Formula, System, Theory, Mean Ce–O_phosphoryl distance [angstrom], Average Ce–Ow bond distance [angstrom], Number of H-bonds donated to outer-shell waters, "Hydrogen-bond number NHB (donor: outer waters, acceptor: solute)"
aqueous [Ce(C2H7O7P2)(H2O)6]²⁺ ion, "square antiprismatic, doublet, ligand bound by 2 phosphoryl O, protonated at alcohol O and phosphoryl O ×3; ligand, in any protonation state: 1-hydroxyethane-1,1-diphosphonate", B3LYP-D4/C-PCM with 12 explicit outer waters, 2.434, 2.621, 14, 6